Simulation summary

Q: What does r2SCAN+rVV10 give for triisobutylaluminium adsorbed on amorphous Si3N4 with 4.3 NH2 and 4.3 NH per nm² (2.33 nm² cell) (remark: one patch of a glass that a learned potential made; the slab has a lower form)?
A: The minimum interatomic distance between Al of the adsorbed molecule and N of the substrate surface is 2.02 angstrom and the Bader charge of the adsorbate is -0.02 e.

Task: estimate the transition-state theory on optB88-vdW//r2SCAN+rVV10 result for tricarbonyl(trimethylenemethane)ruthenium adsorbed on a full inhibitor layer of butanethiol (bound by BuSH → C4H9S* + H*; 0.8 per nm²) on bare noncrystalline HfO2 (10 Pa gas pressure, 1.19 nm² cell) (remark: not checked against measurements; one patch of a glass that a learned potential made; with estimated vibrations).
Answer: base-10 logarithm of the equilibrium fractional coverage of the intact adsorbate at 250 °C, without reactions -1.5

Q: What does HSE06-D3(BJ)//r2SCAN+rVV10 give for the reaction O-H* + MoO2(acac)2 → O-MoO2(acac)* + Hacac (MoO2(acac)2 = bis(acetylacetonato)dioxomolybdenum) at a full inhibitor layer of bis(dimethylamino)dimethylsilane (bound by SiMe2(NMe2)2 + H* → SiC4H12N* + C2H7N; 1.8 per nm²) on amorphous Al2O3 with 7.2 OH per nm² (1.11 nm² cell) (remark: not checked against measurements; one patch of a glass that a learned potential made; the slab has a lower form)?
A: The reaction energy from the separated reactants to the adsorbed products is -1.39 eV and the reaction energy from the separated reactants to the separated products is -0.81 eV.

Q: What does transition-state theory on optB88-vdW//r2SCAN+rVV10 give for the reaction O-[C3H9Si]* + MoCl5 → O-MoCl4* + [C3H9Si]Cl at a full inhibitor layer of (dimethylamino)trimethylsilane (bound by SiMe3(NMe2) + H* → SiC3H9* + C2H7N; 2.5 per nm²), less one molecule per cell, on hydroxylated α-cristobalite SiO2(101) (4.9 single silanols/nm²) (10 Pa gas pressure, 1.63 nm² cell) (remark: not checked against measurements; an unconfirmed saddle; with estimated vibrations)?
A: The log10[k(400 °C)/s⁻¹] for the adsorbed precursor state reacting is -9.0.

Q: What does transition-state theory on rev-vdW-DF2//r2SCAN+rVV10 give for the reaction SiH3(NSi2H6) → SiH3(NSi2H6)* (between the inhibitors) at a full inhibitor layer of aniline (bound by aniline → C6H6N* + ½ H2; 2.7 per nm²) on clean (110) surface of tungsten (10 Pa gas pressure, 1.48 nm² cell) (remark: not checked against measurements; from a constrained structure, not a true saddle; the inhibitors move aside, over an unknown barrier; the top may be a constrained point on the way into the layer; with estimated vibrations)?
A: The log10(net TOF / s⁻¹) at 150 °C, without competing reactions is 1.9, the log10(net TOF / s⁻¹) at 250 °C, without competing reactions is 1.0 and the log10(net TOF / s⁻¹) at 350 °C, without competing reactions is -1.8.

Task: estimate the transition-state theory on optB88-vdW//r2SCAN+rVV10 result for the reaction O-H* + HfCp(NMe2)3 → O-Hf(C5H5)(NMe2)2* + HNMe2 (HfCp(NMe2)3 = (cyclopentadienyl)tris(dimethylamido)hafnium) on OH-terminated 4H-SiC(0001) (one OH per surface Si atom) (10 Pa gas pressure, 0.98 nm² cell) (remark: r2SCAN+rVV10 missed its lab check on sticking probabilities; a higher saddle may lie on the way; on the hexagonally stacked one of this polytype's two terraces).
Answer: Arrhenius activation energy of the reaction from the adsorbed state at 250 °C 0.15 eV, log10[k(250 °C)/s⁻¹] for the adsorbed precursor state reacting 10.0 and log10 of the reactive sticking coefficient at 250 °C -0.8

Task: estimate the rev-vdW-DF2//r2SCAN+rVV10 result for the reaction Ru(EtCp)2 → C14H17Ru* + H* (by C-H scission; Ru(EtCp)2 = bis(ethylcyclopentadienyl)ruthenium) at a full inhibitor layer of 1,2,4-triazole (bound by triazole → C2H2N3* + ½ H2; 5.4 per nm²) on clean (111) surface of copper (1.48 nm² surface unit cell) (remark: not checked against measurements; the inhibitors move aside, over an unknown barrier).
Answer: reaction energy from the separated reactants to the adsorbed products 0.72 eV

Q: What does transition-state theory on r2SCAN+rVV10 give for the reaction Ru(EtCp)(NC4H4) → Ru(EtCp)* + NC4H4* (Ru(EtCp)(NC4H4) = (ethylcyclopentadienyl)(pyrrolyl)ruthenium) at a full inhibitor layer of acetic acid (bound by AcOH → C2H3O2* + ½ H2; 5.6 per nm²) on bare TiN(100) surface (10 Pa gas pressure, 1.78 nm² cell) (remark: not checked against measurements; a surface atom is drawn up, over an unknown barrier; from a constrained structure, not a true saddle; its electronic state is in doubt; the inhibitors move aside, over an unknown barrier; with estimated vibrations)?
A: The log10 of the frequency factor for reaction of the adsorbed molecule in s⁻¹ at 250 °C is 12.9 and the log10[k(250 °C)/s⁻¹] for the adsorbed precursor state reacting is -44.0.

Q: What does rev-vdW-DF2//r2SCAN+rVV10 give for the reaction MoO2Cl2 → MoO2Cl2* (between the inhibitors) at a full inhibitor layer of octylphosphonic acid (bound by OctPO3H2 → PC8H18O3* + ½ H2; 5.9 per nm²), less one molecule per cell, on bare Mo(110) (1.54 nm² cell) (remark: not checked against measurements; the reference layer relaxed to a lower form; the top may be a constrained point on the way into the layer)?
A: The transition-state level, with the zero of energy at the separated reactants is 0.68 eV and the surface reaction barrier starting from the adsorbed state is 1.44 eV.

Task: estimate the transition-state theory on r2SCAN+rVV10 result for the reaction Hf(NMe2)4 → Hf(NMe2)3* + NMe2* (Hf(NMe2)4 = tetrakis(dimethylamido)hafnium) at a full inhibitor layer of butylsilane (bound by SiH3(nBu) → SiC4H10* + H2; 6.3 per nm²), less one molecule per cell, on clean (0001) surface of ruthenium (10 Pa gas pressure, 1.57 nm² cell) (remark: not checked against measurements; a surface atom is drawn up, over an unknown barrier; from a constrained structure, not a true saddle; the reference layer relaxed to a lower form; with estimated vibrations).
Answer: log10 of the frequency factor for reaction of the adsorbed molecule in s⁻¹ at 250 °C 8.6 and log10[k(250 °C)/s⁻¹] for the adsorbed precursor state reacting -52.7

Q: What does transition-state theory on optB88-vdW//r2SCAN+rVV10 give for the reaction C2H5O* → C2H4O + H* at a full inhibitor layer of ethanol (bound by EtOH + OH* → C2H5O* + H2O; 5.7 per nm²) on wurtzite CoO(0001) with 5.7 bridging OH per nm² (a model of cobalt's native oxide) (1.40 nm² cell) (remark: r2SCAN+rVV10 missed its lab check on layers' densities and losses; an unconfirmed saddle; the saddle may be that of another motion; this method nearly closes the oxide's gap; with estimated vibrations)?
A: The k_B T² d ln k_fwd/dT at 250 °C is 1.08 eV, the log10(k_f/s⁻¹) at 250 °C is 3.1 and the log k_b (base 10, backward reaction, s⁻¹) at 250 °C is 10.2.

Q: What does r2SCAN+rVV10 give for the reaction Ru(EtCp)* + H2 → RuH(EtCp)* + H* (with that H on an atom that held the fragment) on amorphous Ta2O5 at 4.7 OH·nm⁻² bearing the O-Ru(EtCp)* species left when Ru(EtCp)(dmpd) reacts with O-H* and loses its dmpd ligand as Hdmpd (1.27 nm² surface unit cell) (remark: not checked against measurements; a bond of the adsorbed molecule is much longer than in the gas; one patch of a glass that a learned potential made; the precursor's own reaction is doubtful; the slab has a lower form)?
A: The surface reaction barrier starting from the adsorbed state is 1.20 eV.

Task: estimate the transition-state theory on optB88-vdW//r2SCAN+rVV10 result for the reaction C4H9S* → C4H9* + S* at a full inhibitor layer of butanethiol (bound by BuSH → C4H9S* + ½ H2; 5.7 per nm²) on bare Ir(111) (1.59 nm² cell) (remark: r2SCAN+rVV10 missed its lab check on layers' densities and losses; the products may lie far above their lowest places; with estimated vibrations).
Answer: log k_b (base 10, backward reaction, s⁻¹) at 250 °C 7.3

Q: What does r2SCAN+rVV10 give for the reaction Ru(PhEt)(Et-chd) → Ru(PhEt)* + Et-chd (Ru(PhEt)(Et-chd) = (1-ethyl-1,4-cyclohexadiene)(ethylbenzene)ruthenium) on amorphous MoO3 with 4.1 OH per nm² (a model of molybdenum's native oxide) (1.46 nm² cell) (remark: this method missed its lab check on barriers; a lower path may exist; from a constrained structure, not a true saddle; its electronic state is in doubt; one patch of a glass that a learned potential made)?
A: The surface reaction barrier starting from the adsorbed state is 1.09 eV and the transition-state level, with the zero of energy at the separated reactants is -1.24 eV.